Ag (metallic silver), (001) slab, thickness of about 10 Å, with substitution of the outermost Ag by In / WC / calculated VBM–CBM gap: 0.00 eV
Ag1 Cu1 Zn3 (space group P3m1, No. 156) / PBE / volume per atom: 16.2 Å^3/atom
S2 Se3 Te1 Zn6 (space group C2, No. 5), (100) surface, 17.9 Å thick film / PBEsol / electron affinity: 3.95 eV
Mg4 O8 Pb1 Sn1 (space group F4̄3m, No. 216) / LDA / calculated VBM–CBM gap: 1.62 eV
Al1 As6 Ga3 In2 (space group P31m, No. 157), (101̄0) surface, 18.4 Å thick film / PBEsol+D3(BJ) / ionization potential: 4.87 eV
Hf1 N6 Ti4 Zr1 (space group C2/m, No. 12), (100) surface, 9.2 Å thick film / PBEsol / mean nearest-neighbor separation: 2.083 Å / film thickness t from the outermost nuclear positions: 7.638 Å / shortest nearest-neighbor distance: 2.015 Å
Co4 Mo1 Ta1 (space group F4̄3m, No. 216), gold on the cobalt site (Au_Co), site fraction 1/16 / PBE (remark: doubtful: it includes the strain energy of another functional's geometry) / substitution energy E_sub: 1.26 eV
Cd5 Mg1 Se3 Te3 (space group P3m1, No. 156) / HSE06@PBE / calculated widest band gap in the vicinity of the Fermi level: 1.052 eV / calculated occupied-unoccupied gap: 1.052 eV
Cd1 Sb1 Se3, neutral selenium vacancy (V_Se) in a sheet, pure-element reservoirs, 30-atom supercell / PBE (remark: doubtful: it includes the strain energy of another functional's geometry) / energy of formation: -0.35 eV
Bi1 S3 Sb1 (space group Cm, No. 8) / LAK (remark: doubtful: it includes the strain energy of another functional's geometry) / ΔHf: -0.27 eV per atom
Nb (columbium) / PBE (remark: doubtful) / density of states N(E) averaged over approximately EF ± 0.4 eV: 1.395 states/eV per atom
Co1 Fe2 Pd1 (space group P4/mmm, No. 123), (110) surface, 3.9 Å thick film / PBE / surface energy σ: 1.92 J m-2
Al2 In3 P5 (space group I4̄m2, No. 119), (100) surface, 6.1 Å thick film / r2SCAN (remark: doubtful: it includes the strain energy of another functional's geometry) / surface energy σ: 0.89 J m-2
Co2 Ni1 Si6 (space group P3̄m1, No. 164), neutral cobalt self-interstitial (Coᵢ), pure-element reservoirs, 36-atom supercell / SevenNet-l3i5 (machine-learned potential) / energy of formation: 0.31 eV
HfZrO₄ (hafnium zirconate) (space group I4₁/a, No. 88), (110) surface, 7.1 Å thick film / PBEsol / surface energy σ: 1.16 J m-2
Ge2 O8 Sn1 Zr1 (space group C222, No. 21) / WC / hole conductivity effective mass (directional harmonic mean): 3.364 mₑ
Mo1 Nb1 S4 (space group Pmma, No. 51), neutral fluorine in an interstitial position (Fᵢ), 24-atom supercell / PBE+D3(BJ) / density of states N(E) averaged over approximately EF ± 0.4 eV: 0.528 states/eV per atom
Ge1 N4 Si2 (space group P2₁/m, No. 11), (010) surface, 5.9 Å thick film / PBE+D3 / electron affinity: 4.58 eV
Cd2 Cl6 Hg1 (space group C2/m, No. 12) / PBEsol+D3(BJ) / me*: 0.42 mₑ
Ba1 Fe4 P4 Zr1 (space group C2/m, No. 12) / PBE / length of lattice vector a: 10.66 Å / b-axis lattice constant: 3.847 Å / c lattice constant: 7.785 Å / density: 6.411 g/cm³ / mean nearest-neighbor separation: 2.348 Å / conventional-cell β: 110.9 °
ZrO2 (space group Ccce), neutral Zr vacancy, under +2% of biaxial strain in the (110) plane, 24-atom cell / PBEsol / total magnetic moment per cell: 4.001 Bohr magnetons / largest local magnetic moment (spin contribution): 0.507 Bohr magnetons
PtFe3, (111) film, about 8 Å thick, with Ni for the outermost Pt / PBEsol / electron work function: 4.82 eV
Ga1 In1 P1 Sb1 (space group Pm, No. 6) / PBEsol / density: 5.200 g/cm³ / mean nearest-neighbor separation: 2.521 Å / length of lattice vector a: 7.350 Å / b-axis lattice constant: 4.223 Å / c lattice constant: 14.08 Å / conventional-cell β: 99.65 °
H3 K1 Mg1 (space group Pm-3m), Rb on the K site, 1 out of 8 / r2SCAN (remark: doubtful) / substitution energy E_sub: 0.18 eV
Cu1 P2 Sn1 (space group I4̄2d, No. 122), (110) surface, 7.9 Å thick film / PBE / electron work function: 4.93 eV
Ag1 Cu1 S2 (space group P2₁/c, No. 14), (010) surface, 4.7 Å thick film / PBE / density of states N(E) averaged over approximately EF ± 0.2 eV: 0.976 states/eV per atom
Al₂S₃ (aluminium sulphide) (space group R3̄c, No. 167) / r2SCAN+D4 (remark: doubtful: it includes the strain energy of another functional's geometry) / ΔHf: -1.28 eV per atom; vs observed: Al2S3 (P61): formation enthalpy -172.9 kcal/mol (298 K, combustion microbomb calorimetry)
Ga1 Sb1 Se2 Te1 (space group R3m, No. 160), ultrathin sheet, 1L / revPBE+D3(BJ) (remark: doubtful) / electron affinity: 4.16 eV
2H-WSe2 (space group P63/mmc), neutral W vacancy, under +0.5% of biaxial strain in the (0001) plane, 24-atom cell / rev-vdW-DF2 / mean outward NN displacement Δr around the defect: -0.029 Å / greatest distance moved by any host atom: 0.057 Å
Cs4 Hf1 I12 Zr1 (space group R3̄m, No. 166), neutral cesium vacancy (V_Cs) (site 1 of 2), 36-atom supercell / PBEsol (remark: doubtful: the moment doesn't fit the electron count, so bands are partly filled on this k-mesh) / total magnetic moment per cell: 0.862 Bohr magnetons / largest local magnetic moment (spin contribution): 0.075 Bohr magnetons
As2 Cs1 O4 Rb1 (space group Pmc2₁, No. 26) / PBE+D3(BJ) / me*: 0.84 mₑ
O4 Pt4 S3 Se1 (space group P3m1, No. 156), ultrathin sheet, 1L / rVV10 / mean nearest-neighbor separation: 2.248 Å / thickness excluding van der Waals radii: 2.445 Å / length of lattice vector a: 6.843 Å